DFT results

Crystal, System, Theory, Average Be–N bond length over 3 bonds to the defect Be [Å], Average F–Ga bond length over 3 bonds to the defect F [Å], Total magnetic moment (spin contribution) [μ_B]
GaN (gallium nitride), "Be_Ga–F_N center, Cs-symmetric defect, net charge +1", r2SCAN, 1.706, 2.114, 0